{"compound": "CaIr2Sn2", "space_group": "P4/nmm, #129", "method": "r2SCAN", "density of electronic states g(E) within roughly 0.4 eV on either side of the Fermi level [states/eV per atom]": 0.446}
{"compound": "Sc3ZrO", "space_group": "Pm-3m, #221", "system": "neutral oxygen-site vacancy, 35-atom cell", "method": "PBEsol", "density of electronic states g(E) within roughly 0.4 eV on either side of the Fermi level [states/eV per atom]": 1.192}
{"compound": "La12Y3In", "space_group": "P4/mmm", "system": "neutral La vacancy (site 4 of 5), 32-atom cell", "method": "PBEsol", "density of electronic states g(E) within roughly 0.4 eV on either side of the Fermi level [states/eV per atom]": 1.452}
{"compound": "Ti2Sn2SSe7", "space_group": "P1", "system": "neutral Sn vacancy (next to 6 Se), 36-atom cell", "method": "r2SCAN+D3(BJ)", "remark": "doubtful: the average over energy may be far from the value at the Fermi level itself, and can even change the other way", "density of electronic states g(E) within roughly 0.4 eV on either side of the Fermi level [states/eV per atom]": 0.206}
{"compound": "Sc3RuCoGa4", "space_group": "P3, #143", "system": "aluminum substituting for gallium (4-fold site), 1 in 12", "method": "HSE06", "density of electronic states g(E) within roughly 0.4 eV on either side of the Fermi level [states/eV per atom]": 0.392}
{"compound": "Mg9LaY2", "space_group": "R-3m", "system": "Ba substituting for La, 1 in 4", "method": "HSE06", "density of electronic states g(E) within roughly 0.4 eV on either side of the Fermi level [states/eV per atom]": 0.689}
{"compound": "Sr5Tl3", "space_group": "Fmmm", "system": "neutral H interstitial, 32-atom cell", "method": "PBEsol", "density of electronic states g(E) within roughly 0.4 eV on either side of the Fermi level [states/eV per atom]": 1.068}
{"compound": "Zr4CuN2", "space_group": "P21/m", "system": "neutral Zr vacancy (3-fold site), 28-atom cell", "method": "PBEsol", "density of electronic states g(E) within roughly 0.4 eV on either side of the Fermi level [states/eV per atom]": 0.582}
{"compound": "FeCoP4", "space_group": "P2/m, #10", "method": "rMS-RPBEl", "density of electronic states g(E) within roughly 0.4 eV on either side of the Fermi level [states/eV per atom]": 0.294, "spin polarization ratio near the Fermi energy [%]": 21.87, "largest local spin magnetic moment μ_spin [μB]": 0.141}
{"compound": "B20 PtAl", "system": "indium substituting for platinum, 1 in 16", "method": "r2SCAN", "density of electronic states g(E) within roughly 0.4 eV on either side of the Fermi level [states/eV per atom]": 0.188}
{"compound": "NbIr", "space_group": "P4/mmm, #123", "method": "HSE06", "density of electronic states g(E) within roughly 0.4 eV on either side of the Fermi level [states/eV per atom]": 0.659}
{"compound": "RuFeP2", "space_group": "Pmc21, #26", "system": "cobalt substituting for iron, 1 in 8", "method": "MS-PBEl", "density of electronic states g(E) within roughly 0.4 eV on either side of the Fermi level [states/eV per atom]": 0.352, "total spin moment per cell [μB]": 0.009, "largest local spin magnetic moment μ_spin [μB]": 0.432}
{"compound": "Ti6FeCo", "space_group": "C2/m", "method": "optPBE-vdW", "density of electronic states g(E) within roughly 0.4 eV on either side of the Fermi level [states/eV per atom]": 1.199}
{"compound": "perovskite LaNiO3", "space_group": "R-3c, #167", "system": "yttrium substituting for lanthanum, 1 in 8", "method": "PBEsol", "density of electronic states g(E) within roughly 0.4 eV on either side of the Fermi level [states/eV per atom]": 0.404, "total spin moment per cell [μB]": 0.000, "largest local spin magnetic moment μ_spin [μB]": 0.000}
{"compound": "Zr5Mo", "space_group": "P4/mmm, #123", "method": "SG4", "density of electronic states g(E) within roughly 0.4 eV on either side of the Fermi level [states/eV per atom]": 1.519}
{"compound": "TiCo6Al", "space_group": "P4/mmm, #123", "system": "neutral cobalt-site vacancy (next to 8 Co and 4 Ti), 32-atom cell", "method": "r2SCAN", "remark": "doubtful", "density of electronic states g(E) within roughly 0.4 eV on either side of the Fermi level [states/eV per atom]": 0.697, "spin polarization ratio near the Fermi energy [%]": -60.58, "total spin moment per cell [μB]": 27.85, "largest local spin magnetic moment μ_spin [μB]": 1.608}